optB88-vdW run on RhPoBr [C2/m], freestanding sheet, 3-layer finished: ionization potential = 4.97 eV
PBEsol run on HfWO₄ [P4/nmm], (100) facet, thickness t = 3.5 Å finished: ionization potential = 3.77 eV
sX-LDA run on Rb₂PtH₆ [Fm3̄m], (110) facet, thickness t = 11.9 Å finished: ionization potential = 5.95 eV
rVV10 run on VTe₂H [R3m], freestanding sheet, 2-layer finished: ionization potential = 5.01 eV
HISS run on CoPSe [Pca2₁], (100) facet, thickness t = 11.0 Å finished: ionization potential = 5.84 eV
r²SCAN+D3(BJ) run on LuInI₆ [C2], freestanding sheet, 1L nanosheet finished: ionization potential = 6.70 eV
N12 run on Hf₃PtSe₈ [C2/m], freestanding sheet, 1L nanosheet finished: ionization potential = 5.07 eV
r²SCAN+rVV10 run on InSbSnS [R3m], (11-20) surface, 4.8 Å film finished: ionization potential = 5.18 eV
LDA run on Na₂AgAsS₄ [I4̄], (100) facet, thickness t = 7.0 Å finished: ionization potential = 6.08 eV
PBEsol run on Th₂NBiO [I4̄m2], (100) facet, thickness t = 4.1 Å finished: ionization potential = 2.57 eV
PBEsol run on BaInAlTe₄ [P4/nbm], (100) facet, thickness t = 12.8 Å finished: ionization potential = 5.39 eV
PBEsol run on InGaAsSb [P222₁], (110) facet, thickness t = 4.3 Å finished: ionization potential = 5.01 eV
r2SCAN run on CsRbPdSe2 [Imm2], (100) surface, 7.6 Å film finished: ionization potential = 2.74 eV
PBEsol run on Al₂B₂P₃As [P3m1], (112̄0) facet, thickness t = 8.8 Å finished: ionization potential = 5.09 eV
HSEsol run on Ga₂Al₃P₅ [R3m], (112̄0) facet, thickness t = 7.7 Å finished: ionization potential = 6.09 eV
revTPSS run on MgGeN₂ [I4̄2d], (110) facet, thickness t = 6.6 Å finished: ionization potential = 5.26 eV